With PW91, we obtain for orthorhombic lead zirconate (PbZrO3) (space group Pnma) a calculated band gap of 2.68 eV.

With DFT-PBE, we obtain for orthorhombic CoFeB (space group Ima2) ((001) plane strained biaxially by -2%) (remark: doubtful) an energy relative to the unstrained cell of 10.88 meV/atom.